First-principles data

| crystal | case | method | remark | result |
|---|---|---|---|---|
| interstitial O in a TaN(001)/m-HfO2(001)/TaN(001) stack | inside the monoclinic HfO2 film, 7.5 Å off the outer plane of electrode atoms at interface no. 1, 7.5×10¹³ defects per square centimeter | hybrid DFT (HSE06) | one site in one model; the defect moves or rebonds away from this site | defect charge state with E_F aligned to the electrode Fermi level 0.00 e; electron transfer to the electrode from the defect (QTAIM/Bader), number of electrons 0.02; distance from the O atom to its nearest bonded neighbour, Hf 2.05 Å; net Bader charge of the O atom -1.38 e |
| V_O in an W(110)/m-HfO2(010)/W(110) stack | interface 2, m-HfO2 side, 7.0 Å from the electrode's surface plane, site bonded to 3 Hf, 9.4×10¹³ /cm² | hybrid DFT (HSE06) | one site in one model; another charge is nearly as low | defect charge state with E_F aligned to the electrode Fermi level 0.00 e; electron transfer to the electrode from the defect (QTAIM/Bader), number of electrons 0.04; shortest Hf-Hf distance across the vacancy 3.26 Å |
| V_O in an amorphous-HfO2 stack between TiN(001) electrodes | distance to the outermost electrode plane 5.5 Å, interface 2, in am-HfO2, coordination 3 Hf, sheet density 8.6×10¹³ cm⁻² | LAK | one site in one model; includes another atom's leaving its site; another charge is nearly as low | defect charge state with E_F aligned to the electrode Fermi level 0.00 e; electron transfer to the electrode from the defect (QTAIM/Bader), number of electrons 0.01 |
| interstitial H atom in a symmetric Pt(111)/amorphous Al2O3/Pt(111) structure | interface 1, 8.7 Å from the electrode's outer plane, in the amorphous Al2O3 film, 9.9×10¹³ /cm² | DFT (r2SCAN) | one site in one model | defect charge state with E_F aligned to the electrode Fermi level 1 e; electron transfer to the electrode from the defect (QTAIM/Bader), number of electrons 0.53; net Bader charge of the H atom 0.63 e; distance from the H atom to its nearest bonded neighbour, O 0.990 Å |
| La-substituted Si site in an a-SiO2 stack with Ru(0001) electrodes on both sides and 1.1 more O per square nanometre | distance to the outermost electrode plane 8.6 Å, interface 1, in am-SiO2, coordination 4 O, sheet density 10.5×10¹³ cm⁻² | DFT (r2SCAN) | one site in one model | defect charge state with E_F aligned to the electrode Fermi level -1 e; electron transfer to the electrode from the defect (QTAIM/Bader), number of electrons -0.55; net Bader charge of the La atom 2.20 e; distance from the La atom to its nearest bonded neighbour, O 2.24 Å |